When a surface In atom (bonded to 5 O, and to O of the adsorbate; 1.3 Å below the adsorbate-free surface's top heavy atom; one of 2 alike) beside reacted MoO2Cl2 (split into ClMoO2 (on In and O) and Cl (on In)) on bare bixbyite In2O3(111) (coverage 0.56 per nm²) is calculated with PBEsol ΔSCF on r²SCAN+rVV10 geometries (remark: its lab check passed, but had no case like this; other products may be lower), the core-level In 3d5/2 binding-energy shift (relative to the substrate's own line) is 0.12 eV.
We ran HSE06 ΔSCF on r²SCAN+rVV10 geometries on a surface In atom (bonded to 4 O, and to Cl of the adsorbate; 1.1 Å below the adsorbate-free surface's top heavy atom) beside intact adsorbed GaCl3 on bare, unpassivated amorphous InGaZnO₄ (θ = 0.86 nm⁻²) (remark: its lab check passed, but had no case like this; one small patch, and a learned potential made the glass; partly dissociated, with a bond stretched by over 18%) and found that its core-level In 3d5/2 binding-energy shift (relative to the substrate's own line) is 0.05 eV.
We ran HSE06 ΔSCF on r²SCAN+rVV10 geometries on a surface In atom (bonded to 3 P, and to N of the adsorbate; 0.1 Å below the adsorbate-free surface's top heavy atom) beside the adsorbed product of the step SiMe3(NMe2) → SiMe3* + NMe2* on bare (110) face of InP (θ = 0.68 nm⁻²) (remark: its lab check passed, but had no case like this; the product may have lower forms) and found that its core-level In 3d5/2 binding-energy shift (relative to the substrate's own line) is -0.41 eV.
When an In atom (in C2H6In; bonded to 2 C, and to 2 O of the surface) of the adsorbed product of the step O-H* + InMe3 → O-InMe2* + CH4 on silanol-terminated SiO₂ (α-cristobalite, (101) face) with 4.9 single ≡Si–OH sites per nm² (θ = 0.61 nm⁻²) is calculated with r²SCAN ΔSCF on r²SCAN+rVV10 geometries (remark: not checked against measurements; the product may have lower forms), the core-level In 3d5/2 binding-energy shift (relative to In bonded to 3 C in gaseous InMe3) is -0.03 eV, the initial-state part of the In 3d5/2 shift (relative to In bonded to 3 C in gaseous InMe3) is 0.57 eV and the final-state (screening) part of the In 3d5/2 shift (relative to In bonded to 3 C in gaseous InMe3) is -0.60 eV.